Computed values

## gaseous Ru(OMe)3⁻, triplet, anion of: trimethoxoruthenium
ωB97X-D3(BJ) results
remark: a ground state's spin is unsure
q_Hirshfeld(Ru): 0.31 e
lowest charge on any coordinated methoxy group from Hirshfeld population analysis: -0.46 e
max q_Hirshfeld(OMe ligand): -0.39 e
Hirshfeld spin density on Ru: 1.68
lowest single-ligand methoxide spin population (Hirshfeld analysis): 0.09
maximum Hirshfeld spin population on a single methoxide ligand: 0.12